When KCuZrSe<sub>3</sub> (space group Cmcm) is calculated with HSE06, the ΔH<sub>f</sub> is -1.3 eV per atom.

We ran r²SCAN+rVV10 on LiLaGe<sub>2</sub> (space group Pnma) and found that its ΔH<sub>f</sub> is -0.8 eV per atom.

When Re<sub>8</sub>RuAl<sub>2</sub>Si<sub>3</sub> (space group P4/mmm) is calculated with r2SCAN, the ΔH<sub>f</sub> is -0.3 eV per atom.

When Na<sub>3</sub>Sm<sub>2</sub>(BO<sub>3</sub>)<sub>3</sub> (space group Ima2) is calculated with r2SCAN, the ΔH<sub>f</sub> is -2.9 eV per atom.

When BaHf<sub>2</sub>Se<sub>4</sub> (space group P2/m) is calculated with r²SCAN+rVV10, the ΔH<sub>f</sub> is -1.7 eV per atom.

We ran r²SCAN+rVV10 on KNa<sub>7</sub>Be<sub>4</sub>I<sub>16</sub> (space group Pm) and found that its ΔH<sub>f</sub> is -1.1 eV per atom.

When Cu<sub>2</sub>Te (space group P6/mmm) is calculated with r2SCAN, the ΔH<sub>f</sub> is 0.1 eV per atom. In experiments on Cu2Te (hexagonal, P6/mmm), the formation enthalpy is -41.8 kJ/mol (298 K).

When Ta<sub>2</sub>TcSbS<sub>6</sub> (space group C2/m) (spin polarisation off) is calculated with optB86b-vdW, the ΔH<sub>f</sub> is -0.9 eV per atom.